Calculated properties

Formula	System	Theory	Remark	⁷¹Ga quadrupole coupling constant (C_Q) [MHz]
Ga-Zn-O in the amorphous phase (Ga:Zn at. ratio 2:1)	Ga atom (bonded to 5 O at 1.85 to 1.98 Å), melt-quench model no. 5, without defects	LAK on r2SCAN geometries	such values missed their lab check; a learned potential made the glass	28.8